formula & space group & case & theory & result \\
\hline
HgCd3Se2Te2 & Amm2 & on the lattice of PbCd3Se2Te2 & GGA-PBEsol & calculated Eg (direct) 0.173 eV \\
Sc2IrCu & #225 & - & v2-sregTM & calculated electronic band gap 0.00 eV \\
zinc-blende AlP & - & - & GFN1-xTB (tight binding) & volume per atom 21.5 Å³ per atom \\
K2MnCl4Br2 & #139 & (001)-plane biaxial strain: +2.4% & LDA & net spin moment 0.33 μ_B/atom \\